Calculated properties

The (001) surface of CsHg2GaSe4 (I222) (9.1 Å film) was studied in DFT-LDA (remark: doubtful: it includes the strain energy of another functional's geometry), where its surface energy γ equals 0.20 J m⁻².
Within r2SCAN meta-GGA, the (001) facet of Pt2NiCu3 (I4_1/amd) (film thickness 5.5 Å) (remark: doubtful: the cells may be in different spin or electronic states, so their differences needn't come from the stated change) is found to have a surface energy γ of 1.82 J m⁻².